First-principles data

According to r2SCAN, C_P in ordered Ga0.75Al0.25P [P-43m, cubic] (alloy with ordered site occupancies) has a Bader charge on C for defect charge state q = -1 of -1.82 e.
According to r2SCAN, C_i in cubic O3Sc2 (remark: this charge state isn't settled) has a Bader charge on C for defect charge state q = -1 of -0.50 e and a Bader charge on C for defect charge state q = -2 of -0.90 e.